Pd4AuIn [C2/m] (pressurized to 3 GPa) was studied in DFT-PBEsol (remark: without LO-TO splitting), where its highest phonon wavenumber at q = 0 (without LO–TO splitting) equals 211 1/cm.

Mg2HgZnTe4 [R3m] was studied in DFT-PBEsol, where its hole conductivity effective mass (directional harmonic mean) equals 0.170 m₀, its Voigt–Reuss–Hill shear modulus equals 13.85 GPa, its E_Hill equals 37.27 GPa, its C11 equals 62.17 GPa and its C12 equals 30.25 GPa.

NbTa2VC2 [Pm] was studied in DFT-PBEsol, where its DOS within ~0.2 eV of EF equals 0.377 states/eV per atom, its Voigt–Reuss–Hill shear modulus equals 116.4 GPa, its E_Hill equals 301.6 GPa, its polarization-averaged intraband plasma energy equals 2.896 eV, its ρ × λ (directional average) equals 22.95 10⁻¹⁶ Ω m² and its ν_VRH equals 0.296.

TlCdFBr2 [P21/m] ((001) plane strained biaxially by +0.5%) was studied in r2SCAN+rVV10, where its maximum distance from Br to its first-shell neighbors equals 2.847 Å and its perpendicular strain ε⊥ along the (001) normal equals -0.374 %.

Within PET-OMat-S (machine-learned potential), magnesium boron nitride [P4/mmm] is found to have a softest optical mode frequency at q = 0 (negative if unstable) of 149.3 1/cm.

Within PET-MAD-S 1.6 (machine-learned potential), V3PtN [Pm-3m] (remark: without LO-TO splitting) is found to have a highest phonon wavenumber at q = 0 (without LO–TO splitting) of 729 1/cm.

TaMo5 [Cmmm] was studied in HISS, where its mean atomic volume equals 15.7 Å^3/atom.

ordered Ga0.6Al0.4As0.2Sb0.8 [R3m] (under uniaxial strain of -0.8% in the [0001] direction) was studied in SCAN, where its calculated electronic band gap equals 0.00 eV.

Within PET-OMAD-S (machine-learned potential), ZrFeRhGa [F-43m] (pressurized to 12 GPa) is found to have a mean atomic volume of 13.5 Å^3/atom.

Nb2Mn3Si [R-3m] was studied in WC, where its formation energy per atom equals -0.43 eV per atom.

CaCu2SiSe2Te2 [C2] was studied in DFT-HSE06, where its softest optical mode frequency at q = 0 (negative if unstable) equals 36.54 1/cm.

Within DD-r2SCANH, Al3PAs2 [P3m1] is found to have a calculated smallest direct gap of 3.292 eV.